Calculated properties

- L10 AuCu, (101)-oriented surface, thickness t = 15.5 Å: HSE06 computed energy gap 0.0 eV
- hexagonal Ba2SrCl6 [P-62m, No. 189], S_Cl (12-fold site), sublattice concentration 1/36: HSE06 (remark: doubtful) largest single-site spin moment (m_max) 0.784 Bohr magnetons
- A15 Cr3Rh [Pm-3n], Fe substituting for Cr, 1 in 24: PBEsol (remark: doubtful) unit cell dimension a 4.573 Å, avg. dopant–NN distance (14 neighbors) 2.646 Å, per-atom volume change ΔV/V_0 -0.018 %
- Zr3TiSe8 [R-3m]: rev-vdW-DF2 mean atomic volume 26 Å³ per atom